Computed values

LiLuSTe in No. 156, iodine incorporated on the tellurium sublattice, 1 out of 9; AM05 (remark: doubtful: the moment doesn't fit the electron count, so bands are partly filled on this k-mesh); theoretical largest energy gap near the Fermi level 1.721 eV; theoretical E_gap (HOMO-LUMO) 0.000 eV
AuAg4Al (010) surface in No. 65, d_slab = 12.5 Å; r²SCAN; surface energy σ 1.10 J m-2
Rh3Cu3Ni2 in No. 38; SevenNet-l3i5 (machine-learned potential); volume 12.6 Å³/atom
In8BiAs9 in No. 160, large pair separation; HSE06; theoretical E_gap (HOMO-LUMO) 0.000 eV
ZrCuGa in No. 187; SCAN+rVV10 (remark: doubtful: it includes the strain energy of another functional's geometry); formation energy from the elements -0.59 eV atom⁻¹
In5Al2As7 in I-4m2, neutral As vacancy (site 3 of 4), 28-atom cell; MGGAC (remark: doubtful); total spin moment per cell 0.347 μ_B; largest local spin magnetic moment μ_spin 0.060 μ_B
Ba2PbBr3I3 in No. 189; AM05; hole eff. mass (directional harmonic avg.) 0.781 m_0; G_VRH 14.45 GPa; E_Hill 37.39 GPa; elastic stiffness c11 49.74 GPa; elastic stiffness c12 21.22 GPa; elastic stiffness c13 22.91 GPa
SnBiSbTe4 in No. 10, freestanding sheet, 2 monolayers; HSE06; theoretical minimum direct band gap 0.824 eV
SbPS4 in No. 20; LDA; lowest Γ-point phonon frequency excluding acoustic modes (imaginary reported as negative) -32.95 cm-1
HfNiGe2 (100) surface in No. 31, d_slab = 7.8 Å; r²SCAN; workfunction 4.27 eV
HoTiGe in No. 129; PBEsol; formation energy from the elements -0.70 eV atom⁻¹
Zr4Al (110) surface in No. 87, d_slab = 9.9 Å; r2SCAN+SOC (remark: doubtful: it includes the strain energy of another functional's geometry); surface energy σ 2.05 J m-2